According to HSE06 on r²SCAN geometries, an In atom (neighbours O at 2.06, 2.13, 2.17, 2.23, 2.24 and 2.34 Å; nearest metal Ga at 2.84 Å; 5.05 Å from the defect) at an O vacancy holding one H (charge 0; as H on metal; the missing O was bonded to 1 In, 1 Ga and 1 Zn; nearest metals Zn at 1.8 Å, In at 2.4 Å, Ga at 2.8 Å, In at 3.2 Å and Zn at 3.4 Å) in amorphous InGaZnO4 of low density (5.53 g/cm³) (remark: a learned potential made the glass; it may ionize in a larger cell; this form is never the stable one in HSE06) has a s-like net spin within the atom's PAW radius of 0.003 electrons, a p-electron spin moment of the atom within its PAW sphere of 0.000 electrons and a spin-up minus spin-down d occupation in the atom's PAW sphere of 0.000 electrons.